DFT-r2SCAN predicts that the (1 1 1) face of LaIrSi$_2$ (space group Cmcm, no. 63) has a work function of 3.94 eV.

DFT-r2SCAN gives the (0001) face of Ta$_2$In$_2$C (space group R$\bar{3}$m, no. 166) a work function of 4.07 eV.

DFT-r2SCAN predicts that the (3 1 $\bar{3}$) face of AcPt$_2$Si$_2$ (space group C2/m, no. 12) has a work function of 3.66 eV.

DFT-r2SCAN predicts that the (0 0 1) face of NbRuB (space group Pmma, no. 51) has a work function of 4.83 eV.

DFT-r2SCAN gives the (1 0 1) face of ThCr2Si2-type BaPd$_2$As$_2$ a work function of 4.40 eV.

DFT-PBE predicts that the (3 3 1) face of fluorite-type LuH$_2$ (space group Fm$\bar{3}$m, no. 225) has a work function of 2.23 eV.

r²SCAN+rVV10 gives the (1 1 0) face of RaAuBi (space group I4$_1$md, no. 109) a work function of 3.47 eV.

DFT-PBE predicts that the (1 1 0) face of B2 YRh has a work function of 3.57 eV.

DFT-r2SCAN gives the (0 1 0) face of LaCoSi$_2$ (space group Cmcm, no. 63) a work function of 4.13 eV.

DFT-r2SCAN predicts that the (10$\bar{1}$1) face of Ba$_2$RhIr$_3$ (space group R$\bar{3}$m, no. 166) has a work function of 1.80 eV.

DFT-PBE predicts that the (110) surface of NiB (space group Cmcm) (no spin) has a work function of 4.79 eV.

DFT-PBE gives the (10-11) surface of BaAgBi (space group P63/mmc) a work function of 2.72 eV.

r²SCAN+rVV10 gives the (0001) surface of Tc2H (space group P-3m1) a work function of 4.80 eV.

DFT-PBE predicts that the (100) surface of BaAu (space group Fm-3m) has a work function of 2.53 eV.

r²SCAN+rVV10 gives the (1 0 3) face of C11b Zr$_2$Pd a work function of 3.95 eV.

DFT-PBE gives the (001) surface of CsLaRu4Ge4 (space group P4/mmm) a work function of 1.41 eV.

r²SCAN+rVV10 gives the (1 0 1) face of LuHfH$_4$ (space group P4/mmm, no. 123) a work function of 3.17 eV.

r²SCAN+rVV10 predicts that the (010) surface of ThPb4Bi (space group Cmcm) has a work function of 3.71 eV.

DFT-r2SCAN predicts that the (1 1 2) face of LaRh$_2$B$_2$C (space group I4/mmm, no. 139) has a work function of 3.89 eV.

DFT-PBE gives the (1 0 2) face of PtBe (space group P4/mmm, no. 123) a work function of 4.88 eV.

DFT-r2SCAN predicts that the (0 0 1) face of Zr$_3$Si$_4$Te$_2$ (space group I4/mmm, no. 139) has a work function of 4.71 eV.

DFT-r2SCAN predicts that the (0001) face of Li$_2$Y$_2$Cu$_2$P$_3$ (space group P$\bar{3}$m1, no. 164) has a work function of 1.66 eV.

DFT-r2SCAN gives the (101) surface of B19 MoIr (space group Pmma) a work function of 4.42 eV.

DFT-r2SCAN gives the (1 0 0) face of Sr$_2$Pd$_2$In (space group C2/c, no. 15) a work function of 2.71 eV.